Relaxed structures from a DFT study of the gas-phase protolysis Pt(CH3)(cod)I + HI → Pt(cod)I2 + CH4; cod: 1,5-cyclooctadiene

They can include metastable forms and fragments. Learned potentials proposed many of the starting structures.

A free molecule (8 C, 12 H, 2 I and 1 Pt atoms, singlet), relaxed in ωB97X-D3(BJ):
23
pbc="F F F"
Pt -1.446 -0.383 0.802
C -0.119 1.337 0.98
H -0.594 1.976 1.731
C -0.679 1.355 -0.299
H -1.561 1.988 -0.432
C 0.05 0.93 -1.565
H -0.29 1.569 -2.393
H 1.125 1.128 -1.452
C -0.207 -0.541 -1.93
H -1.153 -0.614 -2.489
H 0.58 -0.921 -2.605
C -0.329 -1.455 -0.732
H -0.901 -2.373 -0.902
C 0.455 -1.414 0.423
H 0.408 -2.295 1.07
C 1.64 -0.483 0.629
H 2.397 -1.011 1.226
H 2.113 -0.272 -0.341
C 1.252 0.818 1.351
H 1.248 0.641 2.437
H 2.005 1.606 1.169
I -3.359 0.976 1.854
I -2.635 -2.564 1.469
